Calculated properties

Q: What does rev-vdW-DF2 give for CH3CH2C(O)CCHC adsorbed on Mo(110) (remark: this method missed its lab check)?
A: The energy of formation from CH$_{4}$(g), H$_{2}$O(g) and H$_{2}$(g) is 3.85 eV.

Q: What does rev-vdW-DF2 give for BCl* on B-precovered Ru(0001), 23.6 B nm⁻² (simulation cell of 1.02 nm² in the surface plane) (remark: this method missed its lab check on clean surfaces; the surface itself rearranges; the layer has a lower arrangement that the search missed; the search may have missed a lower arrangement of the layer)?
A: The energy of formation from BH$_{3}$(g), HCl(g) and H$_{2}$(g) is -2.65 eV and the adsorption energy relative to that on the clean surface (positive = destabilized) is -0.07 eV.